PBEsol run on GeSSe, sheet, on the lattice of PtSSe (remark: doubtful) finished: electron affinity χ = 6.10 eV
HSE06@PBE run on PbBi₂Se₄, atomically thin sheet, +3% uniaxial strain in its plane, at right angles to a shortest lattice vector finished: electron affinity χ = 5.07 eV